anatase titanium(IV) oxide, substitutional chromium impurity at the titanium site (CrTi), most stable configuration of each charge state; HSE (remark: an unsure charge correction; the supercell may bias an open shell's anisotropy; not checked against measurements); Fermi level above EV at which the stable charge state changes between 0 and -1, for a hydrostatic volume change of +1.5% 1.814 eV; ε(0/-1) − E_VBM at +2% biaxial (001) strain 1.701 eV; ε(0/-1) − E_VBM for the lowest-energy orientation under [100] uniaxial stress at +1% strain 1.851 eV